Computed values

| Crystal | Functional | Remark | Result |
|---|---|---|---|
| MgF$_{2}$(110) on top of Al$_{5}$C$_{3}$N(0001) | r2SCAN+rVV10 | - | interfacial work of separation 0.562 J/m2; shortest film–substrate distance 2.01 Å; interface dipole barrier -0.295 eV |
| Ti$_{2}$AlN(0001) on top of ScAl$_{3}$C$_{3}$(0001) | r2SCAN+rVV10 | this method failed a lab check: work of separation | interfacial work of separation 1.61 J/m2 |
| film of SrHCl(001) on Ba$_{2}$NF(10-14) | r2SCAN+rVV10 with HSE06 band edges | - | valence band discontinuity ΔE$_{v}$ (positive if higher in the film) -3.98 eV; conduction band discontinuity ΔE$_{c}$ (positive if higher in the film) -0.774 eV |
| Pt(111) on top of BiGaO$_{3}$(010) | r2SCAN+rVV10 | - | shortest film–substrate distance 2.68 Å; interface dipole barrier 1.61 eV |
| In$_{0.625}$Al$_{0.375}$Sb/InSb heterojunction on InSb(001) | HSE06+SOC | - | conduction band discontinuity ΔE$_{c}$ (positive if higher in the second layer) -0.379 eV; valence band discontinuity ΔE$_{v}$ (positive if higher in the first layer) -0.0729 eV; computed band gap of the first layer 0.528 eV; computed band gap of the second layer 0.0771 eV |
| film of LiCl(100) on hexagonal MoTe$_{2}$(0001) | r2SCAN+rVV10 with HSE06 band edges | - | valence band discontinuity ΔE$_{v}$ (positive if higher in the film) -2.64 eV; conduction band discontinuity ΔE$_{c}$ (positive if higher in the film) 4.04 eV |
| Im-3m V(100) on Cm AlGa3N4(010) [wurtzite (11-20)] | r2SCAN+rVV10 | this method failed a lab check: work of separation | interfacial work of separation 3.26 J/m2 |
| CaAg(010) contact to SrMg$_{2}$Bi$_{2}$(0001) | r2SCAN+rVV10 with HSE06 band edges | this method failed a lab check: a barrier's change between two metals on one substrate | φ$_{Bn}$ 0.510 eV |